Simulation summary

[r²SCAN] ordered Ba₀.₂Ca₀.₈Te (C2/m), neutral vacancy on the Te sublattice (V_{Te}) (next to 6 Ca), 30-atom host supercell (remark: doubtful: the moment doesn't fit the electron count, so bands are partly filled on this k-mesh): calculated widest gap near the Fermi level = 1.315 eV, calculated gap between filled and empty levels = 0.000 eV
[r²SCAN] Sc₂SnN (P6₃/mmc), neutral interstitial N (Nᵢ), relative to the pure elements, supercell of 32 atoms: formation energy = -0.21 eV
[GGA-PBEsol] MAX-phase V₂CGe(11-20), slab thickness = 5.9 Å: surface energy = 2.76 J/m2
[rev-vdW-DF2] Al₈C₃N₄ (R-3m), In replacing Al (In_{Al}) (next to 1 N), 1/24 substitution (remark: doubtful: it includes the strain energy of another functional's geometry): substitution energy = 3.00 eV
[r²SCAN] Li₆NCl₃(11-20) (P-3m1), slab thickness = 3.6 Å: electron affinity = 1.67 eV
[r²SCAN] YbCu₄Al₈ (Immm), neutral Yb-on-Al antisite defect (Yb_{Al}) (14-fold site), 26-atom host supercell: mean outward shift of the defect site's first shell of neighbours = 0.055 Å, largest shift of a host atom = 0.126 Å
[GGA-PBEsol] Li₃UO₄ (I4/mmm), neutral vacancy on the Li sublattice (V_{Li}) (site 1 of 2), 40-atom host supercell: net spin moment of the cell = 4 μB, largest spin moment on one atom = 0.690 μB
[mBEEF] Hf3Zr3FeSe2 (P31m) (remark: doubtful: it includes the strain energy of another functional's geometry): formation energy = -0.61 eV/atom